1. single Si atom on freestanding graphene with a pore formed by removing one C₆ ring and replacing the 6 edge atoms with N: RPBE-D3(0) on r2SCAN+rVV10 geometries (remark: barely checked against measurements) ΔE_trap at the deepest site (relative to a pristine-sheet adatom, negative if trapped) -4.30 eV
2. single In atom on freestanding 1H-phase WSe2 monolayer with two Se vacancies on opposite faces at nearest sites: RPBE on r2SCAN+rVV10 geometries (remark: the same calculation in r2SCAN+rVV10 missed its lab check) energy of the most strongly bound site measured from the adatom state on the pristine sheet -1.01 eV
3. one Ca atom on free-standing monolayer 1H-MoSe2 with one Se vacancy in the upper face: RPBE on r2SCAN+rVV10 geometries (remark: the same calculation in r2SCAN+rVV10 missed its lab check) energy of the most strongly bound site measured from the adatom state on the pristine sheet -2.41 eV, transition-state energy of through-layer migration, adatom on the pristine layer as reference 3.17 eV
4. one Cl atom on free-standing graphene with a six-atom hole (one ring) whose 6 rim atoms each carry one H: RPBE-D3(0) on r2SCAN+rVV10 geometries (remark: barely checked against measurements) ΔE_trap at the deepest site (relative to a pristine-sheet adatom, negative if trapped) -0.70 eV
5. single Ti atom on unsupported monolayer hexagonal BN with one B vacancy at 6% equibiaxial tensile strain: r2SCAN+rVV10 (remark: this method missed its lab check) energy of the most strongly bound site measured from the adatom state on the pristine sheet -10.83 eV, transition-state energy of through-layer migration, adatom on the pristine layer as reference -10.61 eV
6. single S atom interacting with a free-standing graphene sheet with one C vacancy: rev-vdW-DF2 on r2SCAN+rVV10 geometries (remark: r2SCAN+rVV10 missed the one such barrier measured; partly strain, at r2SCAN+rVV10's lattice constant) relative energy of the penetration transition state, pristine-sheet adatom reference -3.77 eV
7. one lead atom on an unsupported 1H-phase MoSe2 monolayer with one selenium vacancy on the upper side: rev-vdW-DF2 on r2SCAN+rVV10 geometries (remark: the same calculation in r2SCAN+rVV10 missed its lab check) energy of the most strongly bound site measured from the adatom state on the pristine sheet -2.20 eV, transition-state energy of through-layer migration, adatom on the pristine layer as reference 4.17 eV